Calculated properties

Sc3VRu4 (space group P4/mmm, tetragonal), Zr_Sc (14-fold site), site fraction 1/12 by PET-OMAD-S (machine-learned potential) => substitution energy E_sub -0.25 eV
CrTiHfN3 (space group Cm, monoclinic), Mn_Ti (site 1 of 2), site fraction 1/6 by r2SCAN meta-GGA (remark: doubtful) => substitution energy E_sub 2.33 eV
CaRhGe2 (space group C2/m, monoclinic), Ru_Rh, site fraction 1/8 by r2SCAN+D3(BJ)-ATM+SOC (remark: doubtful: it includes the strain energy of another functional's geometry) => substitution energy E_sub 0.98 eV
MAX-phase Ta2GaC, Ge_C, site fraction 1/8 by DFT (PBEsol) => substitution energy E_sub 4.83 eV
beta-HgS, Bi_S, site fraction 1/16 by optB88-vdW (remark: doubtful: it includes the strain energy of another functional's geometry) => substitution energy E_sub 1.87 eV
In7P4As2Sb (space group Imm2), Sn substituting for In (site 6 of 7), 1 in 14 by SCAN+rVV10 (remark: doubtful: it includes the strain energy of another functional's geometry) => substitution energy E_sub 1.31 eV
CdGaNO (space group Pca21, orthorhombic), Pb_Ga, site fraction 1/8 by DFT (PBEsol) => substitution energy E_sub 3.16 eV
CoPt3 (space group Pm-3m, cubic), Au_Pt, site fraction 1/24 by PET-OMat-S (machine-learned potential) => substitution energy E_sub 0.52 eV
Ti4NbC4 (space group I4/m), N substituting for C, 1 in 16 by HSE06 hybrid DFT (remark: doubtful: it includes the strain energy of another functional's geometry) => substitution energy E_sub -1.86 eV
C54-TiSi2, Ni_Ti, site fraction 1/12 by MACE-MPA-0 (machine-learned potential) => substitution energy E_sub 1.75 eV
Sn5Ge8C (space group Cm, monoclinic), In_Sn (site 5 of 5), site fraction 1/15 by DFT (PBEsol) => substitution energy E_sub 0.26 eV
PtAg3 (space group Pm-3m), Al substituting for Pt, 1 in 8 by DFT (PBEsol) => substitution energy E_sub -0.83 eV
RbKMg2H6 (space group P4/mmm, tetragonal), Cs_K, site fraction 1/4 by PET-OMat-S+D3(BJ) (machine-learned potential) => substitution energy E_sub 0.49 eV
Ti8Co2PdSb4 (space group C2, monoclinic), Hf_Ti, site fraction 1/16 by HSE06 hybrid DFT (remark: doubtful: it includes the strain energy of another functional's geometry) => substitution energy E_sub 0.07 eV
Pt5Se9Te (space group P1), Bi substituting for Pt (site 5 of 5), 1 in 10 by r2SCAN+rVV10 => substitution energy E_sub 1.46 eV
Sr2TiRuO6 (space group Fm-3m, cubic), K_Sr, site fraction 1/8 by DFT (PBEsol) => substitution energy E_sub 2.88 eV
ScZrP2 (space group P4/mmm, tetragonal), B_P (next to 2 Sc and 4 Zr), site fraction 1/16 by r2SCAN+SOC => substitution energy E_sub 1.98 eV
Si7CGe6 (space group R3), Al substituting for Si (site 3 of 3), 1 in 14 by AM05 (remark: doubtful: it includes the strain energy of another functional's geometry) => substitution energy E_sub 0.80 eV
stannite-type Cu2HgSnTe4, Ge_Sn, site fraction 1/4 by DFT (PBEsol) => substitution energy E_sub 0.30 eV
InGa4BAs6 (space group P-4m2), Al substituting for In, 1 in 4 by r2SCAN+rVV10 => substitution energy E_sub -0.73 eV
Nb4Sn3 (space group I4/mmm, tetragonal), Al_Sn (14-fold site), site fraction 1/15 by rev-vdW-DF2 (remark: doubtful: it includes the strain energy of another functional's geometry) => substitution energy E_sub -0.25 eV
Fe3Te4 (space group R-3, rhombohedral), S_Te (3-fold site), site fraction 1/16 by DFT (PBEsol) => substitution energy E_sub -0.58 eV
MgVO2 (space group C2/m, monoclinic), Sr_Mg, site fraction 1/8 by HSE06 hybrid DFT (remark: doubtful: it includes the strain energy of another functional's geometry) => substitution energy E_sub 2.16 eV
Mg2InCr3S8 (space group R-3m), P substituting for S (next to 3 Cr and 1 Mg), 1 in 16 by HSE06 hybrid DFT (remark: not the ground state; doubtful: it includes the strain energy of another functional's geometry) => substitution energy E_sub 2.78 eV